DFT results

formula; space group; system; functional; remark; result
amorphous Ga-Zn mixed oxide with a molar Ga-to-Zn ratio of 1:2; -; "O atom (bonded to 1 Ga and 3 Zn; 3.66 Å from the defect) at interstitial H (charge -1; as H on metal; nearest metals Zn at 1.6 Å, Zn at 1.6 Å, Zn at 2.6 Å, Zn at 2.8 Å and Zn at 3.5 Å)"; r²SCAN; "not checked against measurements; a learned potential made the glass; usually not the lowest form at this charge; includes a lasting rearrangement of the glass; without the cell's charged background, about 0.2 eV higher per unit of positive charge; with the core hole its sign may differ"; "initial-state chemical shift of the O 1s binding energy from its mean in the defect-free film 0.22 eV; change in the atom's initial-state O 1s binding energy on introducing the defect -0.13 eV"
amorphous In-Ga-Zn oxide (In:Ga:Zn = 3:1:2); -; "O atom (bonded to 3 In and 1 Zn; 2.86 Å from the defect) at an O vacancy (charge 0; the missing O was bonded to 2 In and 2 Zn; nearest metals Zn at 1.7 Å, In at 2.0 Å, Zn at 2.3 Å, In at 2.5 Å and In at 3.2 Å)"; HSE06 on r²SCAN geometries; "such values missed their lab check; a learned potential made the glass; it may ionize in a larger cell"; ¹⁷O QCC (C_Q) -1.89 MHz
solid Ti(C14H16Ge) (C14H16Ge has SMILES [CH3][Ge]([CH3])([C]1=CC=CC=C[CH-]1)[c-]1cccc1); -; molecular crystal, space group Pnma, 4 formula units per primitive cell; rev-vdW-DF2; -; "d_avg(Ti–C) 2.266 Å; d_avg(Ti–Ge) 3.121 Å; shortest intermolecular carbon–hydrogen contact distance 2.65 Å; closest intermolecular H···H contact 2.27 Å; closest intermolecular C···C contact 3.46 Å; shortest intermolecular titanium–carbon contact distance 4.34 Å"
bare, unpassivated NiSi(010) (space group No. 62, Pnma setting, b shortest); -; "F atom (in F5Mo; bonded to Mo, and to Ni of the surface) of reacted MoF6 (split into F4Mo (on Ni and Si) and 2 × F (on Si)), θ = 0.89 nm⁻²"; r²SCAN+rVV10; "the thin slab distorts; the surface is metastable, as it has a lower form; other products may be lower"; "F–Mo bond length 1.93 Å; length of the F-Ni bond to the substrate 2.06 Å; vertical position with respect to the top non-H surface atom prior to adsorption 2.2 Å"
amorphous SiO2 with 4.1 OH per nm²; -; "MoF6 adsorbed on a full inhibitor layer of acetic acid (bound by AcOH + OH* → C2H3O2* + H2O; 3.4 per nm²), less one molecule per cell,, 1.45 nm² cell"; optB88-vdW//r²SCAN+rVV10; "not checked against measurements; one patch of a glass that a learned potential made; the slab has a lower form"; E_ads of the molecule (negative = bound) -0.31 eV
Si; Fd-3m; interstitial Cu at the 90° Shockley partial, Burgers vector 1/6⟨112⟩, line along ⟨110⟩, glide plane (111), core structure: glide set, with the double-period reconstruction, one defect per 15.4 Å of line; r²SCAN; not checked against measurements; (+1/0) transition level above the bulk valence band maximum for the defect in bulk material 0.66 eV
aqueous-phase [HfBr(OH)3(H2O)2]; -; distorted octahedral singlet complex; ωB97M-V/SMD//B3LYP-D4 with no outer waters; -; "Wiberg bond index (WBI) between Hf and Br 0.59; smallest Hf–O(hydroxide) Wiberg bond index (WBI) 0.84; highest WBI among the Hf–OH bonds 0.89; lowest Hf–OH2 Wiberg bond index 0.30; maximum Hf–OH₂ Wiberg bond index 0.31"
non-crystalline InGaZnO4 formed by cooling at 270 kelvin per picosecond; -; "O atom (bonded to 2 In and 1 Zn; 3.65 Å from the defect) at an O vacancy holding one H (charge -1; as H on metal; the missing O was bonded to 2 In and 1 Zn; nearest metals In at 1.9 Å, In at 2.0 Å, In at 2.6 Å, Ga at 3.2 Å and Ga at 3.3 Å)"; LAK on r²SCAN geometries; "such values missed their lab check; a learned potential made the glass; metals trap two of the electrons, and in HSE06 such forms are almost never as stable as charge +1; includes a lasting rearrangement of the glass"; ¹⁷O QCC (C_Q) 3.77 MHz
hydroxyl-covered (0001) face of alpha-Al2O3 bearing 15.3 bridged OH groups per square nanometre; -; "O atom (in a molecule with no bond to the surface; bonded to C; accepting 2 H bonds from O) of intact adsorbed acetylacetone (enol), θ = 0.73 nm⁻²"; r²SCAN on r²SCAN+rVV10 geometries; -; Bader charge on O in the ground state -1.21 e
W(110) with In on 1/4 of the lattice sites of the first layer; -; -; r²SCAN+rVV10; the added element's arrangement is assumed; vacuum work function 4.71 eV
LaF3 bulk phase; P-3c1; etch reaction LaF3(s) + H(Me2amd)(g) → LaF2(Me2amd)(g) + HF(g) (Me2amd = N,N'-dimethylacetamidinate); RPBE//r²SCAN+rVV10; only r2SCAN+rVV10 has a lab check's verdict; overall ΔE per removed atom 2.93 eV
gas-phase dissociative electron attachment e⁻ + Zr(OEt)2 → Zr(OEt) + OEt⁻; -; -; ωB97M-V//ωB97X-D3(BJ); "not checked against measurements; a ground state's spin is unsure; spin-contaminated"; thermodynamic energy threshold E_thr at 0 K 3.28 eV